At the r2SCAN+rVV10 level, the reaction SiCl2(g) + H* → SiHCl2* (insertion in a surface bond) at a surface Si atom on hydrogen-terminated Si(001)-2×1 surface (2.36 nm² supercell) shows a TS distance between the two Si atoms that become bonded of 2.34 angstrom, a d(Si–H) at the TS (bond formed) of 1.64 angstrom, a TS bond length of the Si–H bond that is cleaved of 1.91 angstrom and a νi(TS), lower bound of 420 cm^-1.